{"formula": "wurtzite Al0.86B0.14N(0001) film sandwiched between Si-terminated CoSi2(111) electrodes under short-circuit conditions", "case": "8 cation planes thick, ordered alloy with zigzag chains of the rarer cation, fluorite-type CoSi2 strained to fit the film, abrupt single-domain model, at the interface that the polarization points away from", "xc": "r2SCAN+rVV10", "remark": "not checked against measurements; the electrode is strained by up to 7.1%; an electrode reconstructed", "areal density of contacts from the film's N to the electrode's Si [per nm²]": 9.0, "shortest length of contacts from the film's N to the electrode's Si [Å]": 1.83, "mean length of contacts from the film's N to the electrode's Si [Å]": 1.85, "areal density of contacts from the film's N to the electrode's Co [per nm²]": 3.6, "shortest length of contacts from the film's N to the electrode's Co [Å]": 2.15, "mean length of contacts from the film's N to the electrode's Co [Å]": 2.23}